ZrNb2VN4 (zirconium niobium vanadium nitride) in P2/m, alternating spin-up and spin-down (010) planes by r²SCAN -> magnetic moment per atom 0.00 μB per atom
MgNa2SnTe4 (magnesium sodium tin telluride) in I-4 by MGGAC -> CBM effective mass 0.66 m_e
ZrS (zirconium monosulfide) in P4/nmm, (110)-plane biaxial strain: +1.5% by PET-MAD-S 1.6 (machine-learned potential) -> strain energy per atom 4.902 meV per atom, average in-plane normal stress (+ tensile, − compressive) 2.656 GPa
La3Ni2 intermetallic in I4/mmm by PBEsol+DMFT -> calculated band gap 0.00 eV
Fe7Mn intermetallic in Pmmm by GGA-PBEsol -> volume 10.8 A^3/atom
MgIn2GeN4 in Pmm2, constrained to the MgIn2SnN4 lattice by r²SCAN -> mean nearest-neighbor separation 2.057 Å, average Ge-site bond length (5 nearest neighbors) 2.138 Å
MgCoAl4O8 (magnesium cobalt aluminum oxide) in F-43m by HSE -> maximum spin magnetic moment on a single atom 2.592 Bohr magnetons, VRH Poisson's ratio 0.284, isotropic aggregate VP 9.299 km s⁻¹, polycrystalline transverse sound velocity 5.106 km s⁻¹, elastic Debye temperature θD 801.8 K
FeNi7B4 (iron nickel boride) in Cmm2, strained +1.5% in shear between [001] and [010] by GGA-PBEsol -> density of states N(E) averaged over approximately EF ± 0.4 eV 0.704 states/eV per atom, spin polarization around the Fermi energy -10.87 %, maximum spin magnetic moment on a single atom 1.628 Bohr magnetons, strain energy per atom 0.643 meV per atom, σ_shear 1.610 GPa
C3H9ClSi in P21/m by DD-r²SCANH -> calculated direct gap Eg,dir 9.599 eV
Y4Pd2ZnGa intermetallic in R-3m, constrained to the Y4Cu2ZnGa lattice by r²SCAN+rVV10 -> density of states N(E) averaged over approximately EF ± 0.2 eV 0.582 states/eV per atom
Cd3HgSe2Te2 in Amm2 by HSE -> strong-absorption onset (α = 10 μm⁻¹) 2.506 eV, reflectivity R(λ = 589 nm) 22.76 %, refractive index at 589 nm 2.793, 589 nm extinction coefficient 0.277, refractive index at 193 nm 1.720, 193 nm extinction coefficient 1.747
β1-Cu3Al, (110)-plane biaxial strain: +1.5% by r²SCAN -> volume 12.3 A^3/atom
Sr2TeI2 in R-3m by LDA -> bulk modulus K 23 GPa
RbAu2PSe4 in I222 by GGA-PBEsol -> lowest Γ-point phonon frequency excluding acoustic modes (imaginary reported as negative) 11.61 cm⁻¹
PtSSe in P3m1, (0001)-plane biaxial strain: +3% by r²SCAN+rVV10 -> a-axis length 3.748 Å, c 19.61 Å, density ρ 8.523 g cm⁻³, mean nearest-neighbor separation 2.475 Å, minimum first-shell distance around Pt 2.439 Å, maximum distance from Pt to its first-shell neighbors 2.520 Å
LaInS2 in R-3m, +1.5% biaxial strain in the (0001) plane by GGA-PBEsol -> volume 28.0 A^3/atom
Sb4TeSe3Cl4 in P3m1, constrained to the Sb4TeSe3Br4 lattice by rVV10 -> CBM effective mass 0.25 m_e
Ta3ZnN in Cmcm, at 2 GPa by GGA-PBEsol -> calculated band gap 0.00 eV
Ti4CoGa3 intermetallic in P4/mmm by PET-OMat-S (machine-learned potential) -> heat of formation -0.43 eV per atom
Cu2Pd5 in C2/m by EAM (force field) (remark: without LO-TO splitting) -> highest optical phonon frequency at Γ 211 cm⁻¹
PbNbS3 in Pm-3m by GGA-PBEsol -> volume 21.9 A^3/atom
LiFeI4 (lithium iron iodide) in P2/m by HSEsol -> maximum spin magnetic moment on a single atom 3.900 Bohr magnetons
Ti2SiC in P63/mmc by LDA (remark: doubtful) -> density of states N(E) averaged over approximately EF ± 0.2 eV 0.378 states/eV per atom
AuAlS2 (gold aluminum sulfide) in P42/m by HSE -> calculated band gap 4.52 eV